DFT results

Crystal  Space group  Theory  Result
tetragonal LaRu2Ga2  I4/mmm  r2SCAN  ρλ along the worst axis 17.0 ×10⁻¹⁶ Ω m²
alpha-tin monoxide  P4/nmm  r2SCAN+rVV10  optical absorption per unit volume of a small spherical particle in water between 400 and 700 nm 2.9 μm²/μm³; optical absorption per unit volume of a small spherical particle in water between 700 and 1350 nm 0.00 μm²/μm³
rhombohedral Li2Pt3Sb2  R3m  r2SCAN  Pt 5d projected DOS at the Fermi level (states/eV per Pt atom) 0.46; Sb 5s projected DOS at the Fermi level (states/eV per Sb atom) 0.096; Sb 5p projected DOS at the Fermi level (states/eV per Sb atom) 0.51
tetragonal Ba8Y4CuW3O24  I4/mmm  r2SCAN+U  cell volume per atom 15.0 Å^3/atom
V5Se4S4  C2/m  HSE06  calculated E_gap 0.64 eV
monoclinic BaSmTcN4  P21/m  r2SCAN  energy separation between the two highest valence bands 0.23 eV
CsSbF4  Pbam  r2SCAN  2p-projected electron count per F site in the occupied bands 5.7; F 2p-band center vs. VBM (occupied states) -3.14 eV
cubic K2LaIO6  Fm-3m  r2SCAN  energy separation between the two highest valence bands 0.00 eV
rhombohedral La2Pd6Ga  R-3m  r2SCAN  dNN(Pd–Ga) 2.49 angstrom; dNN(La–Pd) 2.97 angstrom
MgRh2Ir  Imm2  r2SCAN  stiffness matrix element C11 400 GPa; stiffness matrix element C12 117 GPa; stiffness matrix element C13 144 GPa; stiffness matrix element C22 432 GPa; stiffness matrix element C23 153 GPa; stiffness matrix element C33 356 GPa
tetragonal SrRuGa6  P4/mmm  r2SCAN  Im ε_inter at ħω = 0.5 eV 74; Im ε_inter at ħω = 0.75 eV 56; Im ε_inter at ħω = 1 eV 41; Im ε_inter at ħω = 1.25 eV 27; Im ε_inter at ħω = 1.5 eV 24; Im ε_inter at ħω = 2 eV 14
orthorhombic Ga5Sn  Cmmm  r2SCAN  ρλ along the worst axis 7.30 ×10⁻¹⁶ Ω m²
orthorhombic La5ON4  Immm  r2SCAN  bulk modulus B 131 GPa
NiPd4Pt3  I4/mmm  r2SCAN  Bader partial charge averaged over Ni sites 0.46 e; Bader partial charge averaged over Pd sites 0.05 e; Bader partial charge averaged over Pt sites -0.22 e
La3YTe6  P21/c  r2SCAN+rVV10  energy separation between the two highest valence bands 0.11 eV
NdMn6Sn6  Immm  r2SCAN  dNN(Mn–Sn) 2.78 angstrom; nearest-neighbour spacing d(Sn–Sn) 2.89 angstrom; dNN(Nd–Sn) 3.09 angstrom
monoclinic thulium oxyorthosilicate  P21/c  r2SCAN  stiffness matrix element C11 240 GPa; stiffness matrix element C12 126 GPa; stiffness matrix element C13 36.6 GPa; stiffness matrix element C22 297 GPa; stiffness matrix element C23 113 GPa; stiffness matrix element C33 223 GPa
SnGeAsP  P3m1  r2SCAN+rVV10  bulk modulus B 46 GPa
monoclinic ScHf5  Cm  r2SCAN  DOS at EF with SOC 0.64 per eV per atom; binding energy per atom relative to free atoms (SOC included) 5.69 eV atom⁻¹
monoclinic ZrTa6C3S6  C2/m  r2SCAN  CIELAB lightness L* 67; a* (CIELAB colour) 1; CIELAB b* 6; chroma C* 7
tetragonal Mn3NiPd12  P4/mmm  r2SCAN  Mn 3d projected DOS at the Fermi level (states/eV per Mn atom) 0.16; Ni 3d projected DOS at the Fermi level (states/eV per Ni atom) 2.16; Pd 4d projected DOS at the Fermi level (states/eV per Pd atom) 0.80
Y2VCoSi2C  Cm  r2SCAN  Im ε_inter at ħω = 0.5 eV 43; Im ε_inter at ħω = 0.75 eV 26; Im ε_inter at ħω = 1 eV 31; Im ε_inter at ħω = 1.25 eV 21; Im ε_inter at ħω = 1.5 eV 24; Im ε_inter at ħω = 2 eV 16
BaOs4Sb12 skutterudite  -  r2SCAN  Im ε_inter at ħω = 0.5 eV 22; Im ε_inter at ħω = 0.75 eV 7.2; Im ε_inter at ħω = 1 eV 6.8; Im ε_inter at ħω = 1.25 eV 6.4; Im ε_inter at ħω = 1.5 eV 3.0; Im ε_inter at ħω = 2 eV 11
NbW2Mo  Fm-3m  r2SCAN  optical reflectivity R at 450 nm 55 %; optical reflectivity R at 550 nm 56 %; optical reflectivity R at 633 nm 60 %; optical reflectivity R at 650 nm 61 %